{"formula": "RuBe4 (010)", "sg": "Cmcm, orthorhombic", "xc": "PBEsol", "vacuum work function [eV]": 4.5}
{"formula": "HfAu (110)", "sg": "Pm-3m, cubic", "xc": "PBEsol", "vacuum work function [eV]": 4.3}
{"formula": "Ho2Ta2C3", "sg": "C2/m", "case": "(20-1) surface", "xc": "r2SCAN", "vacuum work function [eV]": 2.9}
{"formula": "Ru2Ge3 (112)", "sg": "P-4c2, tetragonal", "xc": "r2SCAN", "vacuum work function [eV]": 4.5}
{"formula": "face-centered cubic zinc (331)", "xc": "r2SCAN", "vacuum work function [eV]": 4.3, "measured": "Zn (P63/mmc): work function 4.2 eV (photoelectric emission)"}
{"formula": "Y5Au2Si2 (401)", "sg": "Cmce, orthorhombic", "xc": "r2SCAN", "vacuum work function [eV]": 3.4}
{"formula": "Fe5Ge2B (100)", "sg": "I4/mcm, tetragonal", "xc": "r2SCAN", "vacuum work function [eV]": 4.7}
{"formula": "Li2Ca2Ta3O10 (100)", "sg": "I4/mmm, tetragonal", "xc": "r2SCAN", "vacuum work function [eV]": 2.1}
{"formula": "La3CS2 (010)", "sg": "Fddd, orthorhombic", "xc": "r2SCAN", "vacuum work function [eV]": 2.2}
{"formula": "Zr3AuS", "sg": "Cmcm", "case": "(023) surface", "xc": "r2SCAN", "vacuum work function [eV]": 3.9}
{"formula": "SrPd5 (20-21)", "sg": "P6/mmm, hexagonal", "xc": "r2SCAN+rVV10", "vacuum work function [eV]": 4.0}
{"formula": "MnAu8 (301)", "sg": "I4/mmm, tetragonal", "xc": "r2SCAN+rVV10", "vacuum work function [eV]": 5.1}